DFT results

We ran rev-vdW-DF2//r2SCAN+rVV10 on the reaction MoCl5 → MoCl4* + Cl* at a full inhibitor layer of bis(dimethylamino)dimethylsilane (bound by SiMe2(NMe2)2 + H* → SiC4H12N* + C2H7N; 1.9 per nm²) on model Ru native oxide: disordered RuO2 overlayer on Ru(0001), 3.8 OH per nm² (supercell area of 1.57 nm²) (remark: not checked against measurements; its electronic state is in doubt; one patch of a glass that a learned potential made; other bonds change too) and found that its reaction energy (from the separated reactants to the adsorbed products) is -1.53 eV.
When H_i (intralayer) in free-standing monolayer 2H-MoS2 is calculated with rev-vdW-DF2 (remark: the same atoms are lower as another defect; not checked against measurements), the formation energy when neutral (from H2 gas) is 1.76 eV.
When MeSO3H adsorbed on amorphous SiO2 with 4.1 Si-CH3 per nm² (coverage 0.69 per nm², intact) is calculated with ωB97M-V//r2SCAN+rVV10 (remark: not checked against measurements; one small patch, and a learned potential made the glass), the adsorption energy (negative if bound) is -0.82 eV.
We ran optB88-vdW//r2SCAN+rVV10 on the reaction [C2F3O2]* + Ru(tmm)(CO)3 → [C2F3O2]Ru(tmm)(CO)2* + CO (Ru(tmm)(CO)3 = tricarbonyl(trimethylenemethane)ruthenium) at a full inhibitor layer of CF3COOH (bound by CF3COOH + NH2* → C2O2F3* + NH3; 3.4 per nm²), less one molecule per cell, on amorphous Si3N4 with 4.3 NH2 and 4.3 NH per nm² (1.16 nm² cell) (remark: not checked against measurements; its edge-sharing tetrahedra may be unusually reactive; one patch of a glass that a learned potential made; the separated products may be too high; the slab has a lower form) and found that its reaction energy (from the separated reactants to the separated products) is 0.83 eV.
When the gas-phase dissociative electron attachment e⁻ + InMeBr2 → InBr2 + CH3⁻ is calculated with CCSD(T)//ωB97X-D3(BJ) (remark: not checked against measurements), the thermochemical threshold energy at 0 K is 2.57 eV.
When gaseous Ru(dmbd) (name: (2,3-dimethylbutadiene)ruthenium) is calculated with ωB97M-V//ωB97X-D3(BJ) (remark: not checked against measurements), the vertical ionization energy is 6.19 eV, the adiabatic ionization energy is 6.03 eV, the vertical electron affinity is 0.20 eV, the adiabatic electron affinity is 0.25 eV and the anion vertical detachment energy is 0.22 eV.
When the reaction Ge2H6(g) → GeH3* + GeH3* (dissociative adsorption; the two halves go to facing atoms of two dimer rows) at whichever two nearby dimer atoms give the lowest path (bare Si and bare Si) on clean Si(001)-2x1 with its in-plane lattice constant changed by −3.0% (surface supercell of 2.22 nm²) is calculated with rev-vdW-DF2//r2SCAN+rVV10 (remark: not checked against measurements; a state with two lone dangling bonds may have a lower, spin-polarized form), the reaction energy (from the separated reactants to the product) is -1.61 eV.
We ran ωB97M-V//ωB97X-D3(BJ) on gaseous WPhCl5 (name: pentachloro(phenyl)tungsten) and found that its change in the cation's energy on relaxing from the neutral's geometry is -0.43 eV and its change in the anion's energy on relaxing from the neutral's geometry is -0.23 eV.
We ran harmonic transition-state theory on optB88-vdW//rev-vdW-DF2 on the reaction Mo((CH3)3CN)2(N(CH3)2)2* → Mo((CH3)3CN)2(N(CH3)2)* + N(CH3)2* on Si-terminated tetragonal MoSi2(112) (remark: the same calculation in rev-vdW-DF2 missed its lab check on barriers; the saddle has no imaginary mode on a rigid slab; the barrier may be too low, as DFT didn't follow the whole path) and found that its log10 of the forward rate constant in s⁻¹ (200 °C) is 9.8, its log10 of the forward rate constant in s⁻¹ (300 °C) is 10.4, its log10 of the forward rate constant in s⁻¹ (400 °C) is 10.8, its log10 of the backward rate constant in s⁻¹ (300 °C, per site at unit coverages) is -2.9 and its log10 of the reaction probability per collision from the gas (300 °C) is 0.0.
We ran HSE06 on r2SCAN geometries on an In atom (bonded to 4 O and 1 H; to 5 O without the defect; 1.90 Å from the defect) at an O vacancy holding two H (charge +2; as one H on metal and a hydroxyl; the missing O was bonded to 1 In and 3 Zn; nearest metals Zn at 2.0 Å, Zn at 2.0 Å, In at 2.1 Å, Zn at 2.4 Å and Zn at 3.6 Å) in amorphous In-Ga-Zn oxide (In:Ga:Zn = 1:1:2) (remark: such values missed their lab check, which had only other elements; a learned potential made the glass) and found that its quadrupole coupling C_Q of ¹¹⁵In is 203 MHz.
We ran rev-vdW-DF2 on the reaction ring-C6* → chain-C6* on Ir(211) (chain-C6: a chain of bare carbon atoms, ring-C6: a ring of bare carbon atoms) (remark: this method missed its lab check) and found that its activation barrier from the adsorbed reactant is 0.84 eV.
We ran HSE06 + one-dimensional multiphonon theory on B on Al's site in wurtzite AlN (space group P63mc) (net spin 1 μB at charge +1 and 0 μB at charge 0) (remark: from an extrapolated curve; such values missed their lab check badly, and real capture can be far faster) and found that its direct multiphonon capture cross-section at 300 K (hole capture at charge 0) is 1.8e-19 cm², its direct multiphonon capture cross-section at 150 K (hole capture at charge 0) is 3.1e-22 cm², its direct multiphonon capture cross-section at 450 K (hole capture at charge 0) is 3.6e-18 cm², its direct multiphonon capture coefficient at 300 K (hole capture at charge 0) is 1.7e-12 cm³/s and its activation energy of the capture cross-section near 300 K (hole capture at charge 0) is 0.22 eV.
We ran ωB97M-V/SMD//B3LYP-D4 on the fourth transition state in the aqueous cleavage of the Ge-O bond of GeCl2(OH)-OGeH3 (a cluster model of GeO2) by F⁻ (3 further explicit waters, etchant at 1 mol/L, associative path; at this point: Ge-O breaks) and found that its Ge-O Wiberg bond order (bond to the leaving group) is 0.09, its intrinsic atomic orbital charge on the central Ge is 1.48 e and its intrinsic atomic orbital charge on the leaving O is -0.86 e.
When a N_O-V_O pair in sinoite (Si2N2O) (charge +2, spin 1/2, about Cs symmetry, nucleus: N with 3 Si at 1.70 to 1.73 Å, 2.78 Å from the atom with the most spin, mean of 2 alike) is calculated with DD-PBE0 on HSE06 geometries, the isotropic ¹⁴N hyperfine coupling a is 1.72 MHz, the axial ¹⁴N hyperfine coupling b (A∥ = a + 2b) is 1.78 MHz, the quadrupole coupling eQVzz/h of ¹⁴N is -2.07 MHz and the net spin on the atom (in its Voronoi cell) is 0.027 electrons.
When a Zn atom (bonded to 5 O; to 4 O without the defect; 3.49 Å from the defect) at interstitial H (charge +1; as a hydroxyl; nearest metals Zn at 2.5 Å, Zn at 2.5 Å, In at 2.6 Å, Zn at 2.7 Å and Ga at 3.1 Å) in a-InGaZnO4 is calculated with HSE06 on r2SCAN geometries (remark: such values missed their lab check; a learned potential made the glass; includes a lasting rearrangement of the glass), the quadrupole coupling C_Q of ⁶⁷Zn is 23.2 MHz.
We ran HSE06//r2SCAN+rVV10 on the reaction O(surface) + Br2(g) → 2 Br(surface) + 1/2 O2(g) on initially bare amorphous HfO2 slab with 2.5 O/nm² removed and 2 Br added in place of each (cell area 1.20 nm²) (remark: not checked against measurements; a rebuilt layer, which a real surface needn't reach; one patch of a glass that a learned potential made) and found that its mean reaction energy (from zero up to this coverage) is -0.11 eV.
When the reaction Ru(C2H5)Cp(CO)2* → Ru(C2H4)Cp(CO)2* + H* on Ru(0001) is calculated with harmonic transition-state theory on RPBE//rev-vdW-DF2, the log10 of the forward rate constant in s⁻¹ (200 °C) is 4.1, the log10 of the forward rate constant in s⁻¹ (300 °C) is 5.6, the log10 of the forward rate constant in s⁻¹ (400 °C) is 6.7, the log10 of the backward rate constant in s⁻¹ (300 °C, per site at unit coverages) is -4.8 and the log10 of the reaction probability per collision from the gas (300 °C) is -11.0.
We ran rev-vdW-DF2 on r2SCAN+rVV10 geometries on one Mo adatom on 4% biaxially tensile-strained free-standing monolayer 1H-MoS2 with two S vacancies, one on each face, as near as they can be (remark: not checked against measurements; assumes that the spin changes freely; leaving the opening costs more) and found that its barrier to pass through the sheet from where it lands is 1.08 eV and its barrier to pass through the sheet from its deepest site is 1.32 eV.
When WOF4 adsorbed on hydroxylated α-Al2O3(0001), with 15.3 bridging OH per nm² (coverage 0.73 per nm², intact) is calculated with RPBE-D3//r2SCAN+rVV10 (remark: not checked against measurements), the adsorption energy (negative if bound) is -1.21 eV.
When gaseous CF2Cl2 (name: dichlorodifluoromethane) is calculated with B2GP-PLYP-D3(BJ)//ωB97X-D3(BJ), the vertical ionization energy is 12.08 eV and the adiabatic ionization energy is 11.60 eV.
We ran PBE0-D3(BJ)//ωB97X-D3(BJ) on gaseous RuMe2⁺ (quartet, cation of: dimethylruthenium) (remark: the doublet is spin-contaminated, so the true gap may differ much) and found that its electronic energy of the doublet relative to the quartet is 0.52 eV.
We ran HISS on interstitial O near the interface of amorphous SiO2 on amorphous InGaZnO4 (1.6 Å into the amorphous SiO2 from interface 2, bonded to 2 O at charge +2, bonded to 2 Si at charge -2, Fermi level at the VBM of amorphous InGaZnO4, against O2 molecules) (remark: one site in one model; the defect moves or rebonds away from this site; not converged with the cell's size; not checked against measurements) and found that its formation energy (charge -1) is 4.49 eV and its formation energy (charge -2) is 6.84 eV.
We ran GGA-PBEsol on the point defect F_i in ZB GaAs (q = -1) and found that its distance from F to Ga (the 4 nearest Ga) is 2.32 Å, its stretching force constant between F and Ga (the 4 nearest Ga) is -0.7 eV/Å², its distance from F to As (the 6 nearest As) is 2.91 Å and its stretching force constant between F and As (the 6 nearest As) is 1.5 eV/Å².
We ran transition-state theory on rev-vdW-DF2//r2SCAN+rVV10 on the reaction [C2H3O2]* + TiCl4 → Cl* + [C2H3O2]TiCl3* at a full inhibitor layer of acetic acid (bound by AcOH → C2H3O2* + ½ H2; 5.6 per nm²) on pristine (100) surface of TiN (cell footprint 1.78 nm², gas pressure set to 10 Pa) (remark: not checked against measurements; an unconfirmed saddle; with estimated vibrations) and found that its log10 of the reverse rate constant in s⁻¹ (250 °C) is 11.4.
When the point defect Be_In in c-In2O3 (6-coordinate In site, mean In–O bond length 2.19 Å, spin-only moments 2 μB (charge +1) and 1 μB (charge 0)) is calculated with DD-r2SCAN (remark: the same atoms are lower as another defect), the mass-weighted displacement ΔQ between the charge states (+1/0) is 3.09 amu^½ Å and the largest displacement of an atom between the charge states (+1/0) is 0.17 Å.
We ran r2SCAN-D4//PBE0-D3(BJ) on the gas-phase reaction AlH(N(CH3)2)2 → Al(N(CH3)2)2 + H (remark: not checked against measurements) and found that its reaction enthalpy at 298 K is 346.1 kJ/mol.
When the gas-phase reaction HfBr4 → HfBr3 + Br is calculated with a collision-limit estimate on ωB97M-V//PBE0-D3(BJ) (remark: not checked against measurements), the log10 of an upper bound on the high-pressure rate constant in s⁻¹ (200 °C) is -29.1, the log10 of an upper bound on the high-pressure rate constant in s⁻¹ (300 °C) is -21.0 and the log10 of an upper bound on the high-pressure rate constant in s⁻¹ (400 °C) is -15.3.
When the aqueous conversion of [CeO(H2O)6]²⁺ (pentagonal bipyramidal, singlet) to [CeO(H2O)5]²⁺ (octahedral, singlet) (balanced by liquid water) is calculated with LC-ωPBE-D3(BJ)/SMD//B3LYP-D4 with no outer waters (remark: not checked against measurements), the standard Gibbs energy change at 25 °C is 2.1 kJ/mol.
When the dissociative attachment process e + CBr2I2 → I⁻ + CBr2I in the gas phase is calculated with PBE0-D3(BJ)//ωB97X-D3(BJ) (remark: not checked against measurements), the thermochemical threshold energy at 0 K is -1.43 eV.
We ran HSE06 on r2SCAN geometries on a Ga atom (bonded to 4 O at 1.82 to 1.87 Å) (the higher in coupling of 2 such) in amorphous InGaZnO_x (In/Ga/Zn molar ratio 3/1/2) (quenched sample no. 1, free of defects) (remark: such values missed their lab check; a learned potential made the glass) and found that its quadrupole coupling C_Q of ⁷¹Ga is 16.3 MHz.
We ran DD-PBE0 + transition-state theory with r2SCAN prefactors on an interstitial H2 molecule in amorphous Ga-Zn oxide (Ga:Zn = 5:1) (mean over sites beside voids) (remark: a learned potential made the glass; not checked against measurements) and found that its log10 of the lowest-barrier hop's rate per second (charge 0, H2 moves to another place, at 100 °C) is -0.2, its log10 of the lowest-barrier hop's rate per second (charge 0, H2 moves to another place, at 250 °C) is 3.4 and its log10 of the lowest-barrier hop's rate per second (charge 0, H2 moves to another place, at 400 °C) is 5.3.
When a F_N-P_N pair in α-GaN (ground-state configuration in each charge state) is calculated with DD-r2SCAN (remark: not checked against measurements), the relaxation volume (charge +2, Fermi level at the valence band top) is 20.3 Å³, the relaxation volume (charge +2, Fermi level at the conduction band bottom) is 32.4 Å³, the slope of the formation energy with tensile biaxial strain in the (001) plane (charge +2, Fermi level at the valence band top) is -481 meV/%, the slope of the formation energy with tensile strain under uniaxial stress along [100] (charge +2, Fermi level at the valence band top, minimum over orientations) is -167 meV/% and the slope of the formation energy with tensile strain under uniaxial stress along [100] (charge +2, Fermi level at the valence band top, maximum over orientations) is -151 meV/%.